{"formula": "4H-SiC", "sg": "P63mc", "case": "Mg on Si's site next to Si on C's site, in its lowest form at each charge", "xc": "HSE06", "remark": "not checked against measurements", "ΔV_rel (q = -1, EF = EV) [Å^3]": 20.1, "relaxation volume for q = -1, EF at the CBM [Å^3]": 19.7, "∂E^f/∂ε_biax, (001) plane, tensile ε > 0, q = -1, EF = VBM [meV/%]": -667, "strain coefficient of the formation energy for uniaxial stress along [100], tension positive, charge state q = -1, EF = VBM [meV/%]": -264}